Within r2SCAN meta-GGA, Ca2GeSnTe4 (R-3m, no. 166) is found to have a calculated E_gap of 1.36 eV.
Within HSE06 hybrid DFT, CSi (P3, no. 143) is found to have a calculated E_gap of 3.26 eV. In the lab, CSi (6H, P63mc) shows a band gap of 3.0 eV (298 K).
Within HSE06 hybrid DFT, Rb2LiGdH6 (Fm-3m) is found to have a calculated E_gap of 3.35 eV.
Pr8V4O15(AsO4)4Se (P1) was studied in HSE06 hybrid DFT (remark: 4f levels left out), where its calculated E_gap equals 3.51 eV.